{"compound": "FeGa2Te4", "space_group": "P-42m", "method": "SCAN+rVV10", "remark": "not the ground state", "formation energy [eV/atom]": -0.2}
{"compound": "InCdBiBr4Cl2", "space_group": "C2", "method": "r²SCAN+SOC", "formation energy [eV/atom]": -1.0}
{"compound": "Al1 Ga1 In2 P4", "space_group": "R3m", "method": "SCAN", "remark": "doubtful: it includes the strain energy of another functional's geometry", "formation energy [eV/atom]": -0.4}
{"compound": "Ag1 Cu1 Ga2", "space_group": "I-4m2", "method": "r2SCAN", "formation energy [eV/atom]": 0.1}